Computed values

- cubic cobalt (Co) (space group Fm-3m, cubic), vacancy-trapped helium, FM, He coordinated by 12 Co: RPBE shortest He-Co distance 2.56 Å, distance of He from the nearest ideal Co site (a vacated one) 0.00 Å